Computed values

| crystal | functional | remark | ΔE_seg (reference: most stable solute site in bulk Ru, negative = segregation favored) [eV] |
|---|---|---|---|
| S diffusion along the symmetric tilt grain boundary of hcp Ru with boundary plane (11-24) and tilt axis [1-100] | r2SCAN | this method missed its lab check | -2.37 |